Computed values

r²SCAN with HSE06's opening run on amorphous SiO2/largely crystalline HfO2 stack with an Li–W oxide layer, 75% Li and 25% W (remark: a learned potential made the glass) finished: calculated bandgap (slab calculation) = 4.161 eV
r²SCAN with HSE06's opening run on amorphous SiO2/largely crystalline HfO2 with an oxide layer of Pa (remark: a learned potential made the glass) finished: calculated bandgap (slab calculation) = 4.044 eV
r²SCAN with HSE06's opening run on amorphous SiO2/largely crystalline HfO2 stack with an Lu–Mo oxide layer, 50% Lu and 50% Mo (remark: a learned potential made the glass) finished: calculated bandgap (slab calculation) = 3.306 eV
r²SCAN with HSE06's opening run on amorphous SiO2/predominantly crystalline HfO2 with an oxide layer of 50% actinium and 50% cerium at 3.6×10¹⁴ cations/cm² (remark: a learned potential made the glass; this method failed its lab check) finished: calculated bandgap (slab calculation) = 2.979 eV
r²SCAN with HSE06's opening run on amorphous SiO2/predominantly crystalline HfO2 with an oxide layer of 50% polonium and 50% yttrium at 3.6×10¹⁴ cations/cm² (remark: a learned potential made the glass; this method failed its lab check) finished: calculated bandgap (slab calculation) = 4.130 eV
r²SCAN with HSE06's opening run on amorphous SiO2/largely crystalline HfO2 stack with an Ra–Dy oxide layer, 75% Ra and 25% Dy (remark: a learned potential made the glass; 4f levels left out) finished: calculated bandgap (slab calculation) = 4.556 eV
r²SCAN with HSE06's opening run on amorphous SiO2/predominantly crystalline HfO2 with an oxide layer of 50% cerium and 50% gadolinium at 10.9×10¹⁴ cations/cm² (remark: a learned potential made the glass; this method failed its lab check; 4f levels left out) finished: calculated bandgap (slab calculation) = 2.696 eV
r²SCAN with HSE06's opening run on amorphous SiO2/largely crystalline HfO2 stack with an Ta–Al oxide layer, 75% Ta and 25% Al (remark: a learned potential made the glass) finished: calculated bandgap (slab calculation) = 4.545 eV
r²SCAN with HSE06's opening run on amorphous SiO2/largely crystalline HfO2 stack with an Ba–Po oxide layer, 50% Ba and 50% Po (remark: a learned potential made the glass) finished: calculated bandgap (slab calculation) = 3.729 eV
r²SCAN with HSE06's opening run on amorphous SiO2/largely crystalline HfO2 with an oxide layer of 75% P and 25% Ba (remark: a learned potential made the glass) finished: calculated bandgap (slab calculation) = 4.891 eV
r²SCAN with HSE06's opening run on amorphous SiO2/largely crystalline HfO2 stack with an Ta–Ce oxide layer, 75% Ta and 25% Ce (remark: a learned potential made the glass) finished: calculated bandgap (slab calculation) = 2.810 eV
r²SCAN with HSE06's opening run on amorphous SiO2/largely crystalline HfO2 stack with an Mo–Yb oxide layer, 50% Mo and 50% Yb (remark: a learned potential made the glass; 4f levels left out) finished: calculated bandgap (slab calculation) = 3.261 eV